Calculated properties

We ran r²SCAN on r²SCAN+rVV10 geometries on a Cl atom (bonded to W, and to 3 Mo of the surface; one of 2 alike) of intact adsorbed WOCl4 on bare Mo(110) slab (0.89 nm⁻² coverage) (remark: partly dissociated, with a bond stretched by over 18%; at best metastable, as a reacted form is lower) and found that its Cl Bader charge (ground state) is -0.61 e, its final-state partial charge on Cl from Bader analysis, including the charge of the core hole is -0.11 e, its change in adsorbate Bader electron population from the ground state to the core-hole state (overestimates electron transfer) is 0.64 and its max–min spread in initial-state Cl 2p3/2 chemical shifts among like atoms is 0.16 eV.